Simulation summary

## monoclinic zirconia (P21/c), Sb on the Zr site, charge 0, spin 1/2, about C1 symmetry, nucleus: Sb with 6 O at 2.01 to 2.30 Å, part of the defect and with the most spin
PBEsol on HSE06 geometries results
remark: this charge is never the stable one; the isotropic part lacks core polarization; in a test radical the isotropic part was over 25% off the all-electron value
¹²¹Sb Fermi contact hyperfine constant: 13882 MHz
anisotropic HFCC A_dip(¹²¹Sb) (with A∥ = A_iso + 2A_dip): 59.0 MHz

## beta-Si3N4 (P63/m), Sb on N's site, charge -3, spin 1/2, on the N site with 3 Si at a mean 1.74 Å, about C1 symmetry, nucleus: Sb with 3 Si at 2.39 to 2.69 Å, part of the defect and with the most spin
hybrid DFT (HSE06) results
remark: this charge is never the stable one; the isotropic part lacks core polarization
¹²¹Sb Fermi contact hyperfine constant: -130 MHz
anisotropic HFCC A_dip(¹²¹Sb) (with A∥ = A_iso + 2A_dip): 271 MHz

## diamond cubic Si (Fd-3m), Sb on Si's site next to Zn on Si's site, charge 0, spin 1/2, about Cs symmetry, nucleus: Sb with 3 Si at 2.54 Å and 1 Zn at 2.57 Å, part of the defect, 3.91 Å from the atom with the most spin
r²SCAN on HSE06 geometries results
remark: probably depends on the cell's size; the isotropic part lacks core polarization; in a test radical the isotropic part was over 25% off the all-electron value
¹²¹Sb Fermi contact hyperfine constant: -32.3 MHz
anisotropic HFCC A_dip(¹²¹Sb) (with A∥ = A_iso + 2A_dip): 5.23 MHz

## hexagonal gallium nitride, Sb on the N site, charge +1, spin 1/2, about C1 symmetry, nucleus: Sb with 4 Ga at 2.40 to 2.48 Å, part of the defect and with the most spin
r²SCAN on HSE06 geometries results
remark: the isotropic part lacks core polarization; in a test radical the isotropic part was over 25% off the all-electron value
¹²¹Sb Fermi contact hyperfine constant: -181 MHz
anisotropic HFCC A_dip(¹²¹Sb) (with A∥ = A_iso + 2A_dip): 374 MHz